Calculated properties

With transition-state theory on rev-vdW-DF2//r2SCAN+rVV10, we obtain for the reaction Hf(NMe2)4 → Hf(NMe2)3* + NMe2* (Hf(NMe2)4 = tetrakis(dimethylamido)hafnium) at a full inhibitor layer of bis(dimethylamino)dimethylsilane (bound by SiMe2(NMe2)2 → SiC6H17N2* + ½ H2; 1.9 per nm²) on bare Ru(0001) surface (1.57 nm² cell, gas at 10 Pa) (remark: not checked against measurements; from a constrained structure, not a true saddle; the final products' energy is unknown; the inhibitors move aside, over an unknown barrier; with estimated vibrations) a log₁₀ of the net reaction rate per surface site (s⁻¹) at 150 °C, side reactions ignored of -30.8, a log₁₀ of the net reaction rate per surface site (s⁻¹) at 250 °C, side reactions ignored of -26.2 and a log₁₀ of the net reaction rate per surface site (s⁻¹) at 350 °C, side reactions ignored of -23.0.